Relaxed structures from a DFT study of P on Si's site at the C core of the basal 90° Shockley partial in SiC (P63mc)

They can include metastable forms and reference structures, such as a clean host or a free molecule. Learned potentials proposed many of the starting structures, and made any amorphous part.

The defect in the dipole's cell (C448PSi447, charge -1), relaxed in r2SCAN with forces of up to 0.15 eV/Å left:
896
Lattice="19.5304 -20.1947 -1.4829 17.7455 20.1947 1.5496 0 0 12.3107" pbc="T T T"
Si 5.346 -2.237 -0.055
C 19.092 -17.971 -0.014
Si 20.891 -17.347 -0.007
C 20.976 -15.451 0.01
C 15.684 -15.425 -0.005
Si 17.458 -14.802 0.005
Si 22.771 -14.829 0.018
C 17.498 -12.909 0.021
C 22.812 -12.922 0.035
Si 15.736 -12.276 0.017
Si 21.04 -12.288 0.031
Si 26.387 -12.32 0.05
C 10.43 -10.408 0.022
C 15.738 -10.399 0.029
C 21.053 -10.393 0.042
Si 13.966 -9.778 0.027
Si 19.274 -9.762 0.039
C 8.652 -7.938 0.014
C 13.949 -7.904 0.037
Si 10.428 -7.346 0.032
Si 15.704 -7.261 0.046
C 10.428 -5.503 0.045
C 31.811 -5.322 0.033
Si 6.949 -4.823 -0.01
Si 28.181 -4.579 0.037
C 7.034 -2.947 -0.037
C 33.729 -2.816 0.007
C 28.171 -2.604 0.003
Si 31.963 -2.153 -0.014
C 26.4 -10.4 0.055
Si 24.621 -9.751 0.052
C 19.256 -7.867 0.051
C 24.619 -7.833 0.063
C 29.973 -7.831 0.053
Si 21.027 -7.233 0.059
Si 26.402 -7.181 0.066
C 15.66 -5.38 0.06
C 20.978 -5.342 0.075
C 26.387 -5.259 0.078
Si 12.161 -4.822 0.054
Si 17.407 -4.731 0.069
Si 22.745 -4.695 0.087
C 12.127 -2.951 0.073
C 17.305 -2.841 0.084
C 22.633 -2.801 0.114
Si 10.374 -2.371 0.093
Si 15.514 -2.224 0.079
Si 20.807 -2.188 0.101
Si 26.23 -2.076 0.128
C 15.318 -0.339 0.09
C 20.594 -0.304 0.117
Si 13.515 0.278 0.085
Si 18.789 0.32 0.097
C 10.26 -0.521 0.219
Si 24.053 0.371 0.186
C 25.846 -0.22 0.296
C 29.616 -0.196 1.307
Si 4.745 0.289 1.429
Si 31.405 0.385 1.433
Si 18.237 -17.334 1.526
C 18.323 -15.442 1.542
Si 14.83 -14.776 1.536
Si 7.773 -7.325 1.549
C 7.788 -5.467 1.542
C 4.437 -2.867 1.49
C 30.996 -2.762 1.537
Si 7.895 -2.355 1.524
Si 2.71 -2.212 1.484
Si 34.663 -2.188 1.54
Si 29.208 -2.053 1.504
C 8.048 -0.521 1.46
C 2.909 -0.317 1.452
C 34.867 -0.294 1.504
Si 36.669 0.331 1.523
C 4.925 2.183 1.469
C 31.58 2.275 1.506
Si 6.769 2.759 1.475
Si 33.354 2.882 1.524
Si 28.164 3.024 1.527
C 6.813 4.673 1.508
C 28.178 4.873 1.542
Si 8.623 5.275 1.547
Si 29.947 5.455 1.543
C 8.634 7.211 1.548
C 12.206 9.768 1.549
Si 10.43 10.43 1.543
C 15.8 12.304 1.536
C 21.105 12.29 1.546
Si 17.585 12.929 1.537
Si 22.879 12.902 1.549
Si 12.242 12.968 1.531
C 17.643 14.822 1.522
C 22.918 14.779 1.534
Si 14.096 15.48 1.513
Si 19.435 15.453 1.523
C 19.547 17.348 1.502
Si 17.804 17.994 1.495
C 23.649 -15.472 1.555
Si 20.106 -14.814 1.551
C 14.856 -12.894 1.553
C 20.149 -12.915 1.566
C 25.485 -12.947 1.583
Si 13.091 -12.268 1.552
Si 18.382 -12.284 1.563
Si 23.711 -12.298 1.577
C 13.089 -10.403 1.564
C 18.39 -10.397 1.575
C 23.726 -10.391 1.588
Si 11.315 -9.796 1.564
Si 16.616 -9.767 1.571
Si 21.944 -9.757 1.585
Si 27.292 -9.754 1.596
C 11.306 -7.936 1.573
C 16.595 -7.88 1.583
C 21.932 -7.853 1.597
C 27.298 -7.824 1.601
Si 13.063 -7.299 1.578
Si 18.358 -7.245 1.591
Si 23.71 -7.212 1.604
Si 29.081 -7.177 1.59
C 13.038 -5.435 1.59
C 18.308 -5.36 1.606
C 23.672 -5.313 1.621
C 29.093 -5.24 1.578
Si 9.557 -4.888 1.575
Si 14.769 -4.757 1.601
Si 20.064 -4.716 1.617
Si 30.924 -4.664 1.569
Si 25.45 -4.648 1.627
C 9.578 -3.057 1.599
C 14.687 -2.864 1.615
C 19.953 -2.824 1.636
Si 12.905 -2.276 1.617
Si 18.145 -2.205 1.628
C 12.673 -0.359 1.632
C 17.953 -0.32 1.634
Si 16.141 0.301 1.635
C 10.547 2.023 1.607
C 15.945 2.195 1.617
C 21.254 2.23 1.631
C 26.43 2.393 1.635
Si 12.336 2.751 1.609
Si 17.704 2.833 1.618
Si 22.989 2.879 1.636
C 12.238 4.654 1.581
C 17.617 4.723 1.598
C 22.924 4.765 1.606
Si 14.022 5.318 1.585
Si 19.38 5.365 1.599
Si 24.665 5.438 1.594
C 13.991 7.228 1.569
C 19.341 7.258 1.581
C 24.645 7.308 1.578
C 29.954 7.323 1.56
Si 12.202 7.851 1.563
Si 17.558 7.876 1.575
Si 22.871 7.902 1.58
Si 28.18 7.93 1.563
C 17.551 9.768 1.559
C 22.86 9.774 1.568
Si 15.776 10.4 1.553
Si 21.092 10.403 1.561
Si 26.4 10.394 1.569
C 25.358 -2.747 1.664
Si 23.495 -2.157 1.659
C 23.228 -0.278 1.71
P 10.858 0.17 1.667
Si 21.428 0.338 1.664
Si 26.625 0.548 1.878
Si 28.83 0.55 2.809
Si 5.317 -2.239 3.033
C 5.507 -0.346 2.995
C 32.23 -0.265 2.986
Si 7.352 0.235 2.979
Si 2.047 0.319 2.995
Si 34.027 0.347 3.036
C 7.63 2.126 3.024
C 2.225 2.212 3.013
C 29.006 2.397 3.045
Si 4.042 2.823 3.014
Si 5.924 5.329 3.049
C 16.887 17.36 3.036
C 19.092 -17.972 3.065
Si 20.89 -17.348 3.073
C 20.977 -15.453 3.088
C 15.685 -15.425 3.072
Si 17.459 -14.803 3.082
Si 22.771 -14.828 3.097
C 17.498 -12.91 3.098
C 22.812 -12.922 3.113
Si 15.736 -12.276 3.095
Si 21.04 -12.288 3.108
Si 26.386 -12.321 3.128
C 10.43 -10.407 3.1
C 15.738 -10.398 3.107
C 21.053 -10.393 3.12
C 26.399 -10.401 3.132
Si 13.965 -9.777 3.106
Si 19.274 -9.762 3.117
Si 24.62 -9.751 3.13
C 8.652 -7.934 3.09
C 13.948 -7.902 3.118
C 19.256 -7.867 3.129
C 24.619 -7.834 3.141
C 29.973 -7.832 3.13
Si 10.423 -7.331 3.11
Si 15.704 -7.262 3.123
Si 21.027 -7.233 3.137
Si 26.402 -7.182 3.143
C 10.419 -5.479 3.122
C 15.66 -5.384 3.137
C 31.811 -5.322 3.11
Si 6.944 -4.815 3.077
Si 12.162 -4.82 3.13
Si 17.405 -4.732 3.147
Si 28.181 -4.579 3.115
C 12.129 -2.961 3.146
C 7.012 -2.943 3.062
C 33.73 -2.815 3.084
C 28.171 -2.604 3.08
Si 10.383 -2.382 3.128
Si 31.964 -2.153 3.064
C 10.256 -0.552 3.102
C 34.198 2.238 3.062
Si 9.495 2.667 3.109
Si 30.764 2.945 3.051
C 9.515 4.607 3.088
C 14.93 4.693 3.13
C 20.278 4.738 3.142
C 25.546 4.837 3.134
C 30.809 4.818 3.077
Si 11.31 5.266 3.115
Si 16.704 5.343 3.133
Si 22.032 5.385 3.141
Si 27.3 5.473 3.092
C 11.307 7.2 3.1
C 16.669 7.244 3.115
C 21.998 7.272 3.122
C 27.296 7.333 3.1
Si 9.529 7.852 3.088
Si 14.879 7.857 3.109
Si 20.221 7.886 3.118
Si 25.522 7.923 3.113
C 9.537 9.779 3.082
C 14.88 9.761 3.093
C 20.21 9.77 3.102
C 25.514 9.784 3.109
Si 13.104 10.406 3.086
Si 18.439 10.402 3.095
Si 23.742 10.399 3.104
C 13.126 12.321 3.072
C 18.46 12.299 3.079
C 23.745 12.273 3.091
Si 14.919 12.939 3.071
Si 20.238 12.923 3.081
C 14.973 14.836 3.055
C 20.292 14.811 3.065
Si 22.076 15.435 3.067
Si 16.776 15.462 3.056
C 20.977 -5.342 3.153
C 26.387 -5.259 3.156
Si 22.745 -4.695 3.165
C 17.301 -2.842 3.162
C 22.632 -2.801 3.192
Si 15.504 -2.226 3.167
Si 20.805 -2.188 3.18
Si 26.23 -2.076 3.206
C 15.301 -0.344 3.162
C 20.591 -0.305 3.198
Si 13.455 0.241 3.228
Si 18.783 0.318 3.179
C 13.238 2.14 3.162
C 18.611 2.212 3.16
C 23.87 2.262 3.182
Si 15.011 2.796 3.157
Si 20.36 2.851 3.164
Si 25.57 2.975 3.171
Si 24.053 0.371 3.263
C 25.847 -0.22 3.373
C 29.618 -0.196 4.384
C 8.023 -0.409 4.527
C 2.864 -0.317 4.545
Si 4.668 0.296 4.534
Si 31.406 0.385 4.51
C 17.984 19.89 4.545
Si 18.237 -17.335 4.605
C 23.645 -15.467 4.638
C 18.323 -15.443 4.62
Si 14.83 -14.776 4.613
Si 20.106 -14.814 4.629
C 14.855 -12.893 4.631
C 20.15 -12.914 4.644
Si 13.09 -12.267 4.629
Si 18.382 -12.284 4.64
C 13.088 -10.402 4.642
Si 11.314 -9.794 4.64
Si 16.616 -9.766 4.65
C 11.304 -7.932 4.647
Si 7.777 -7.322 4.625
C 7.793 -5.464 4.616
Si 30.924 -4.664 4.646
C 4.417 -2.872 4.574
C 30.997 -2.762 4.615
Si 7.873 -2.292 4.591
Si 2.692 -2.213 4.568
Si 34.663 -2.189 4.618
Si 29.208 -2.053 4.581
C 34.866 -0.294 4.582
Si 36.668 0.33 4.603
C 4.9 2.188 4.562
C 31.581 2.274 4.583
Si 6.739 2.78 4.572
Si 33.355 2.881 4.601
Si 28.165 3.024 4.604
C 6.802 4.684 4.596
C 28.178 4.873 4.62
Si 8.616 5.272 4.629
Si 29.947 5.455 4.62
C 8.633 7.209 4.626
C 13.981 7.214 4.647
C 29.953 7.324 4.638
Si 12.198 7.847 4.638
Si 28.18 7.93 4.64
C 12.204 9.766 4.625
C 17.55 9.766 4.635
C 22.86 9.776 4.645
Si 10.429 10.429 4.62
Si 15.775 10.399 4.628
Si 21.092 10.404 4.638
Si 26.4 10.397 4.646
C 15.799 12.303 4.613
C 21.105 12.29 4.623
Si 17.584 12.929 4.614
Si 22.878 12.904 4.626
Si 12.241 12.968 4.608
C 17.642 14.822 4.598
C 22.915 14.78 4.613
Si 14.097 15.48 4.59
Si 19.433 15.453 4.599
C 19.544 17.349 4.577
Si 17.801 17.993 4.571
C 25.484 -12.942 4.665
Si 23.709 -12.295 4.656
C 18.39 -10.396 4.652
C 23.725 -10.39 4.666
Si 21.943 -9.756 4.662
Si 27.291 -9.753 4.674
C 16.595 -7.879 4.662
C 21.932 -7.853 4.674
C 27.297 -7.823 4.679
Si 13.06 -7.292 4.658
Si 18.358 -7.245 4.67
Si 23.71 -7.212 4.681
Si 29.08 -7.177 4.668
C 13.032 -5.425 4.675
C 18.306 -5.36 4.685
C 23.672 -5.313 4.698
C 29.094 -5.24 4.656
Si 9.55 -4.848 4.654
Si 14.77 -4.759 4.681
Si 20.063 -4.716 4.695
Si 25.45 -4.648 4.705
C 9.569 -2.984 4.679
C 14.684 -2.889 4.698
C 19.949 -2.824 4.715
C 25.359 -2.747 4.741
Si 12.899 -2.255 4.699
Si 18.139 -2.205 4.707
Si 23.496 -2.157 4.736
C 12.693 -0.45 4.724
C 17.938 -0.321 4.716
Si 16.113 0.293 4.716
Si 21.43 0.338 4.741
C 10.345 2.042 4.683
C 15.939 2.189 4.693
C 21.255 2.23 4.708
C 26.43 2.393 4.713
Si 12.231 2.662 4.685
Si 17.699 2.828 4.693
Si 22.99 2.88 4.714
C 12.201 4.612 4.659
C 17.614 4.72 4.674
C 22.924 4.765 4.683
Si 13.996 5.292 4.663
Si 19.378 5.363 4.676
Si 24.665 5.438 4.672
C 19.339 7.257 4.658
C 24.645 7.308 4.655
Si 17.556 7.873 4.651
Si 22.871 7.903 4.657
C 23.23 -0.278 4.787
Si 9.869 0.166 4.752
Si 26.626 0.547 4.955
Si 28.83 0.55 5.886
Si 7.248 0.238 6.03
C 19.089 -17.971 6.146
C 15.685 -15.425 6.15
Si 6.935 -4.829 6.142
C 6.996 -2.963 6.113
Si 5.301 -2.251 6.113
Si 31.964 -2.153 6.141
C 5.459 -0.353 6.084
C 32.23 -0.265 6.064
Si 2.033 0.32 6.091
Si 34.027 0.347 6.115
C 7.598 2.127 6.13
C 2.218 2.213 6.099
C 34.198 2.238 6.14
C 29.006 2.397 6.122
Si 4.032 2.83 6.105
Si 30.764 2.945 6.128
Si 5.919 5.337 6.137
C 13.126 12.321 6.149
Si 14.919 12.938 6.148
C 14.973 14.836 6.133
C 20.286 14.809 6.143
Si 22.067 15.43 6.146
Si 16.776 15.462 6.134
C 16.887 17.36 6.114
Si 20.887 -17.346 6.157
C 20.976 -15.451 6.169
Si 17.459 -14.802 6.16
Si 22.769 -14.826 6.179
C 17.498 -12.909 6.175
C 22.812 -12.92 6.192
Si 15.735 -12.275 6.172
Si 21.04 -12.287 6.187
Si 26.385 -12.316 6.21
C 10.43 -10.407 6.176
C 15.737 -10.398 6.185
C 21.053 -10.392 6.198
C 26.398 -10.398 6.211
Si 13.965 -9.776 6.183
Si 19.274 -9.762 6.195
Si 24.62 -9.75 6.208
C 8.652 -7.937 6.166
C 13.947 -7.901 6.195
C 19.256 -7.867 6.207
C 24.618 -7.833 6.218
C 29.973 -7.831 6.208
Si 10.421 -7.329 6.181
Si 15.703 -7.261 6.203
Si 21.027 -7.233 6.215
Si 26.402 -7.181 6.221
C 10.411 -5.476 6.192
C 15.658 -5.384 6.22
C 20.978 -5.342 6.231
C 26.387 -5.259 6.233
C 31.811 -5.322 6.188
Si 12.144 -4.8 6.212
Si 17.402 -4.73 6.226
Si 22.745 -4.694 6.242
Si 28.182 -4.579 6.192
C 12.086 -2.922 6.24
C 17.295 -2.84 6.243
C 33.73 -2.815 6.162
C 28.172 -2.604 6.158
Si 15.494 -2.222 6.236
Si 13.391 0.238 6.239
C 13.221 2.14 6.224
C 18.613 2.212 6.234
Si 9.479 2.689 6.216
Si 15 2.793 6.22
Si 20.36 2.851 6.24
Si 25.571 2.975 6.249
C 9.503 4.622 6.191
C 14.926 4.692 6.205
C 20.279 4.738 6.218
C 25.547 4.837 6.212
C 30.81 4.818 6.154
Si 11.306 5.27 6.191
Si 16.702 5.341 6.206
Si 22.032 5.386 6.217
Si 27.3 5.473 6.169
C 11.305 7.203 6.178
C 16.668 7.243 6.191
C 21.998 7.272 6.198
C 27.296 7.333 6.177
Si 9.528 7.853 6.167
Si 14.879 7.857 6.182
Si 20.22 7.885 6.194
Si 25.522 7.923 6.19
C 9.536 9.78 6.159
C 14.88 9.761 6.167
C 20.209 9.77 6.178
C 25.514 9.784 6.185
Si 13.103 10.406 6.162
Si 18.439 10.402 6.171
Si 23.743 10.4 6.181
C 18.458 12.298 6.156
C 23.747 12.275 6.168
Si 20.235 12.922 6.158
C 22.633 -2.801 6.269
Si 10.322 -2.359 6.276
Si 20.806 -2.188 6.256
Si 26.231 -2.076 6.283
C 15.275 -0.341 6.264
C 20.593 -0.305 6.273
Si 18.786 0.319 6.252
Si 24.054 0.371 6.34
C 23.87 2.262 6.259
C 25.847 -0.22 6.45
C 9.771 -0.555 6.59
C 8.231 -0.553 7.355
C 29.617 -0.196 7.461
Si 7.875 -2.382 7.64
C 2.872 -0.318 7.636
Si 4.678 0.299 7.629
Si 31.405 0.385 7.588
C 4.899 2.192 7.649
C 17.975 19.889 7.633
Si 18.235 -17.333 7.684
C 23.646 -15.466 7.719
C 18.322 -15.441 7.698
Si 14.83 -14.775 7.691
Si 20.104 -14.812 7.708
C 14.855 -12.893 7.708
C 20.148 -12.913 7.722
C 25.484 -12.943 7.746
Si 13.09 -12.267 7.707
Si 18.381 -12.284 7.718
Si 23.71 -12.295 7.736
C 13.087 -10.402 7.718
C 18.39 -10.396 7.73
C 23.725 -10.39 7.744
Si 11.314 -9.794 7.715
Si 16.616 -9.766 7.727
Si 21.943 -9.756 7.74
C 11.303 -7.931 7.72
C 16.596 -7.88 7.74
Si 7.771 -7.334 7.701
Si 13.059 -7.291 7.732
Si 18.358 -7.245 7.747
Si 29.081 -7.176 7.746
C 7.782 -5.48 7.69
C 13.027 -5.421 7.747
C 29.094 -5.24 7.734
Si 9.548 -4.895 7.743
Si 30.924 -4.664 7.724
C 4.419 -2.877 7.657
C 30.996 -2.762 7.692
Si 2.694 -2.214 7.651
Si 34.661 -2.189 7.698
Si 29.208 -2.053 7.659
C 34.864 -0.294 7.663
Si 36.664 0.331 7.687
C 31.581 2.274 7.661
Si 6.74 2.787 7.661
Si 33.354 2.881 7.679
Si 28.165 3.024 7.682
C 6.801 4.691 7.682
C 12.233 4.663 7.736
C 17.617 4.724 7.749
C 28.178 4.873 7.697
Si 8.614 5.287 7.718
Si 14.016 5.319 7.738
Si 24.665 5.438 7.749
Si 29.947 5.455 7.698
C 8.631 7.219 7.709
C 13.99 7.23 7.725
C 19.341 7.258 7.734
C 24.645 7.308 7.732
C 29.953 7.324 7.715
Si 12.201 7.852 7.714
Si 17.558 7.875 7.727
Si 22.871 7.902 7.734
Si 28.18 7.93 7.717
C 12.205 9.769 7.702
C 17.55 9.767 7.712
C 22.86 9.774 7.721
Si 10.429 10.43 7.698
Si 15.775 10.4 7.704
Si 21.091 10.402 7.715
Si 26.4 10.395 7.723
C 15.798 12.304 7.689
C 21.102 12.287 7.7
Si 17.583 12.928 7.691
Si 22.875 12.898 7.704
Si 12.241 12.968 7.686
C 17.64 14.821 7.677
C 22.908 14.772 7.69
Si 14.097 15.48 7.668
Si 19.431 15.451 7.679
C 19.539 17.348 7.662
Si 17.797 17.993 7.653
Si 27.292 -9.751 7.752
C 21.932 -7.853 7.752
C 27.298 -7.822 7.757
Si 23.71 -7.212 7.759
C 18.308 -5.359 7.762
C 23.672 -5.312 7.776
Si 14.761 -4.752 7.756
Si 20.064 -4.716 7.772
Si 25.451 -4.647 7.782
C 9.559 -3.068 7.792
C 14.665 -2.863 7.776
C 19.952 -2.824 7.791
C 25.359 -2.747 7.818
Si 12.874 -2.259 7.783
Si 18.144 -2.203 7.78
Si 23.496 -2.157 7.813
C 12.572 -0.383 7.838
C 17.95 -0.318 7.789
Si 16.134 0.302 7.776
Si 21.43 0.339 7.817
C 10.496 2.095 7.768
C 15.944 2.196 7.761
C 21.255 2.23 7.784
C 26.43 2.393 7.79
Si 12.299 2.755 7.755
Si 17.703 2.833 7.765
Si 22.99 2.88 7.791
C 22.924 4.765 7.76
Si 19.38 5.365 7.751
C 23.23 -0.278 7.864
Si 10.69 0.197 7.965
Si 26.626 0.547 8.033
Si 7.492 0.207 8.994
Si 28.83 0.55 8.964
C 5.603 -0.355 9.107
C 32.228 -0.265 9.142
C 19.088 -17.97 9.223
Si 20.887 -17.344 9.233
C 15.684 -15.425 9.228
C 20.974 -15.449 9.246
Si 17.458 -14.802 9.238
C 8.651 -7.94 9.245
Si 6.94 -4.84 9.223
C 7.011 -2.971 9.194
C 33.729 -2.816 9.241
C 28.171 -2.604 9.236
Si 5.33 -2.248 9.18
Si 31.963 -2.153 9.22
Si 2.042 0.322 9.174
Si 34.024 0.347 9.194
C 7.678 2.11 9.168
C 2.221 2.215 9.18
C 34.196 2.238 9.218
C 29.006 2.397 9.2
Si 4.037 2.83 9.187
Si 30.764 2.945 9.206
C 30.809 4.818 9.232
Si 5.922 5.335 9.22
Si 27.301 5.472 9.246
Si 9.529 7.859 9.248
C 9.537 9.784 9.239
C 14.882 9.767 9.246
Si 13.104 10.409 9.24
Si 18.438 10.402 9.249
C 13.125 12.322 9.227
C 18.457 12.297 9.233
C 23.743 12.268 9.246
Si 14.919 12.939 9.226
Si 20.235 12.92 9.236
C 14.973 14.836 9.211
C 20.285 14.807 9.222
Si 22.067 15.425 9.225
Si 16.775 15.462 9.213
C 16.885 17.36 9.196
Si 22.768 -14.825 9.256
C 17.497 -12.909 9.253
C 22.81 -12.92 9.27
Si 15.735 -12.276 9.25
Si 21.039 -12.287 9.264
Si 26.388 -12.318 9.287
C 10.43 -10.408 9.253
C 15.737 -10.398 9.262
C 21.053 -10.392 9.276
C 26.4 -10.399 9.289
Si 13.965 -9.776 9.259
Si 19.274 -9.761 9.272
Si 24.621 -9.75 9.286
C 13.947 -7.901 9.269
C 19.256 -7.866 9.284
C 24.619 -7.833 9.296
C 29.973 -7.83 9.286
Si 10.425 -7.344 9.263
Si 15.703 -7.26 9.277
Si 21.027 -7.233 9.292
Si 26.402 -7.181 9.299
C 10.42 -5.498 9.279
C 15.658 -5.379 9.291
C 20.978 -5.342 9.308
C 26.387 -5.259 9.311
C 31.811 -5.322 9.266
Si 12.15 -4.814 9.291
Si 17.405 -4.73 9.3
Si 22.746 -4.694 9.319
Si 28.182 -4.579 9.27
C 12.1 -2.936 9.32
C 17.3 -2.839 9.316
C 22.634 -2.8 9.347
Si 15.505 -2.222 9.308
Si 20.807 -2.188 9.333
C 15.303 -0.337 9.315
Si 13.484 0.275 9.318
Si 18.79 0.321 9.327
C 13.262 2.17 9.296
C 18.614 2.214 9.31
C 23.87 2.262 9.337
Si 9.551 2.691 9.278
Si 15.031 2.814 9.296
Si 20.362 2.852 9.317
Si 25.57 2.975 9.326
C 9.526 4.627 9.265
C 14.941 4.708 9.281
C 20.279 4.74 9.295
C 25.546 4.837 9.289
Si 11.321 5.29 9.268
Si 16.713 5.35 9.284
Si 22.033 5.386 9.295
C 11.31 7.215 9.256
C 16.674 7.25 9.269
C 21.999 7.272 9.276
C 27.296 7.333 9.255
Si 14.885 7.867 9.26
Si 20.221 7.886 9.271
Si 25.521 7.922 9.268
C 20.209 9.769 9.256
C 25.514 9.783 9.263
Si 23.74 10.396 9.259
Si 10.335 -2.395 9.354
Si 26.231 -2.076 9.361
C 20.596 -0.304 9.351
Si 24.054 0.371 9.418
C 25.847 -0.22 9.528
C 9.936 -0.564 9.64
C 8.341 -0.545 10.422
C 29.616 -0.196 10.54
C 4.436 -2.87 10.728
Si 7.911 -2.374 10.712
Si 2.711 -2.212 10.723
Si 29.208 -2.053 10.737
C 2.923 -0.317 10.695
C 34.864 -0.294 10.74
Si 4.769 0.291 10.676
Si 31.404 0.385 10.666
C 4.933 2.185 10.712
C 31.58 2.274 10.739
Si 6.784 2.751 10.72
Si 14.097 15.48 10.747
C 19.542 17.347 10.742
Si 17.8 17.993 10.733
C 17.981 19.89 10.714
Si 18.234 -17.333 10.761
C 23.649 -15.471 10.789
C 18.321 -15.441 10.776
Si 14.83 -14.776 10.769
Si 20.104 -14.812 10.785
C 14.856 -12.894 10.786
C 20.148 -12.913 10.8
C 25.485 -12.947 10.818
Si 13.091 -12.268 10.784
Si 18.381 -12.283 10.796
Si 23.711 -12.297 10.811
C 13.089 -10.404 10.796
C 18.39 -10.396 10.807
C 23.726 -10.391 10.821
Si 11.315 -9.799 10.795
Si 16.615 -9.766 10.804
Si 21.944 -9.756 10.818
Si 27.293 -9.752 10.83
C 11.307 -7.94 10.801
C 16.595 -7.878 10.816
C 21.933 -7.853 10.83
C 27.298 -7.822 10.835
Si 7.772 -7.334 10.781
Si 13.062 -7.297 10.809
Si 18.358 -7.245 10.824
Si 23.711 -7.212 10.837
Si 29.081 -7.176 10.824
C 7.788 -5.48 10.771
C 13.036 -5.429 10.823
C 18.308 -5.359 10.838
C 29.093 -5.24 10.812
Si 9.557 -4.903 10.823
Si 14.769 -4.756 10.832
Si 20.064 -4.716 10.849
Si 30.924 -4.664 10.802
C 14.687 -2.867 10.848
C 30.996 -2.762 10.77
Si 34.662 -2.188 10.775
Si 36.664 0.332 10.763
C 10.551 2.094 10.831
C 15.953 2.2 10.841
Si 12.331 2.778 10.83
Si 17.71 2.836 10.845
Si 33.353 2.882 10.757
Si 28.164 3.024 10.76
C 6.818 4.669 10.752
C 12.249 4.677 10.812
C 17.62 4.726 10.828
C 22.924 4.765 10.838
C 28.178 4.872 10.775
Si 8.628 5.275 10.793
Si 14.029 5.33 10.816
Si 19.383 5.366 10.83
Si 24.665 5.438 10.827
Si 29.947 5.454 10.775
C 8.635 7.213 10.787
C 13.995 7.238 10.802
C 19.342 7.259 10.813
C 24.645 7.308 10.811
C 29.953 7.323 10.793
Si 12.205 7.856 10.794
Si 17.56 7.878 10.806
Si 22.871 7.901 10.812
Si 28.181 7.93 10.795
C 12.207 9.772 10.781
C 17.551 9.769 10.791
C 22.859 9.773 10.8
Si 10.43 10.432 10.776
Si 15.776 10.402 10.784
Si 21.091 10.401 10.794
Si 26.399 10.392 10.801
C 15.799 12.305 10.768
C 21.102 12.287 10.778
Si 17.584 12.929 10.77
Si 22.875 12.895 10.782
Si 12.242 12.969 10.764
C 17.641 14.821 10.755
C 22.911 14.769 10.768
Si 19.432 15.451 10.758
C 23.672 -5.313 10.854
Si 25.451 -4.647 10.86
C 9.58 -3.076 10.87
C 19.953 -2.824 10.868
C 25.359 -2.747 10.896
Si 12.91 -2.264 10.853
Si 18.146 -2.204 10.857
Si 23.496 -2.157 10.891
C 12.705 -0.374 10.867
C 17.951 -0.319 10.864
C 23.23 -0.278 10.942
Si 16.142 0.305 10.854
Si 21.431 0.339 10.896
C 21.254 2.231 10.863
C 26.43 2.393 10.868
Si 22.99 2.88 10.869
Si 10.883 0.202 10.983
Si 26.625 0.547 11.111
Si 28.829 0.55 12.042
Si 7.607 0.19 12.142
C 5.638 -0.354 12.189
C 32.228 -0.265 12.22
Si 2.06 0.32 12.232
C 7.711 2.098 12.25
C 2.228 2.214 12.247
Si 4.047 2.824 12.25
Si 34.024 0.348 12.271
C 34.195 2.238 12.295
C 29.005 2.397 12.278
Si 9.57 2.66 12.335
Si 30.763 2.945 12.284
C 9.539 4.607 12.341
C 30.809 4.818 12.31
Si 5.926 5.328 12.285
Si 11.325 5.284 12.346
Si 27.301 5.473 12.324
C 11.311 7.211 12.334
C 16.674 7.25 12.347
C 27.296 7.333 12.333
Si 9.531 7.857 12.324
Si 14.885 7.866 12.341
Si 25.522 7.922 12.346
C 9.538 9.783 12.315
C 14.882 9.767 12.326
C 20.21 9.77 12.335
C 25.514 9.782 12.342
Si 13.104 10.409 12.319
Si 18.439 10.403 12.328
Si 23.741 10.396 12.337
C 13.126 12.322 12.306
C 18.459 12.298 12.312
C 23.744 12.269 12.324
Si 14.919 12.939 12.305
Si 20.237 12.922 12.314
C 14.973 14.836 12.289
C 20.291 14.809 12.299
Si 22.074 15.431 12.301
Si 16.775 15.462 12.29
C 16.885 17.359 12.273
C 13.271 2.169 12.377
C 18.612 2.214 12.391
C 23.869 2.262 12.415
Si 15.038 2.815 12.379
Si 20.361 2.852 12.397
Si 25.57 2.975 12.404
C 14.943 4.708 12.36
C 20.279 4.739 12.375
C 25.546 4.837 12.367
Si 16.714 5.351 12.364
Si 22.032 5.386 12.374
C 21.999 7.272 12.355
Si 20.221 7.886 12.351
C 17.991 19.89 13.781
